underdense amorphous InGaZnO₄ of density 5.24 g/cm³, O atom (neighbours In at 2.07 Å (which has 4 O), In at 2.16 Å (5 O), In at 2.18 Å (6 O); 3.63 Å from the defect) at an O vacancy holding two H (charge 0; as two H on metals; the missing O was bonded to 2 Ga and 2 Zn; nearest metals Ga at 1.8 Å, Zn at 2.1 Å, Ga at 2.7 Å, Zn at 2.7 Å and Zn at 3.6 Å) by HSE06 ΔSCF on r2SCAN geometries (remark: not checked against measurements; a learned potential made the glass; includes a lasting rearrangement of the glass) → EB(O 1s) − ⟨EB(O 1s, defect-free film)⟩ -0.93 eV